| compound | space group | case | theory | result |
|---|---|---|---|---|
| Sr2RuSnO6 | I4/m | - | r²SCAN | density of states within about 0.4 eV of the Fermi level 0.210 states/eV per atom; spin polarisation near the Fermi level -97.51 %; largest spin moment on one atom 1.149 μB |
| ordered GaSe0.5S0.5 | P6_3mc | sheet, 1L nanosheet | SevenNet-0+D3(BJ) (machine-learned potential) | energy of formation -0.59 eV/atom |
| V3SnO8 | Immm | - | AM05 | density of states within about 0.4 eV of the Fermi level 0.452 states/eV per atom; spin polarisation near the Fermi level 87.72 %; largest spin moment on one atom 1.094 μB; energy of mixing from VO2 and SnO2 in the P42/mnm structure 62.23 meV/atom |
| CoNiSi4 | R-3m | - | rev-vdW-DF2 | density of states within about 0.2 eV of the Fermi level 0.180 states/eV per atom |
| NaV3O8 (sodium trivanadate) | P2_1/m | neutral Va_{O} (site 1 of 8), supercell of 48 atoms | PBEsol | largest shift of a host atom 0.247 Å |
| Al2CTe(11-20) slab | R3m | 7.2 Å thick film | PBE | electron affinity 3.86 eV |
| 2H-WSSe | - | - | PBE+D3(BJ) | volume 18.6 Å³/atom |
| ordered Sn0.5Ge0.5Te(010) slab | Cm | 8.6 Å thick film | PBEsol | ionization energy 4.51 eV |
| ordered Si0.25Ge0.75O2 | P3m1 | - | MACE-MPA-0+D3(BJ) (machine-learned potential) | energy of formation -1.98 eV/atom |
| FeMoAs2(100) slab | Pmn2_1 | 6.7 Å thick film | PET-OMat-S (machine-learned potential) | surface energy 1.32 J/m2 |
| YScAl2N4 | P1 | - | MACE-MPA-0 (machine-learned potential) | bulk modulus 116 GPa |
| HfZrCN | P3m1 | neutral Vac_{N}, relative to the pure elements, supercell of 36 atoms | PBEsol | defect formation energy 2.62 eV |
| ordered Hf0.25Ti0.75N | Pm-3m | - | LDA | density of states within about 0.4 eV of the Fermi level 0.406 states/eV per atom |
| PdTe2 (palladium ditelluride) | P-3m1 | (10-10) surface plane, 10.5 Å thick film | PBEsol | surface energy 0.54 J/m2 |
| Hf2TaNbC4 | P2/m | - | PBEsol | density of states within about 0.4 eV of the Fermi level 0.288 states/eV per atom |
| Ta2O5 | - | (010) film, about 13 Å thick, with Se for the outermost O | PBE | work function 4.33 eV |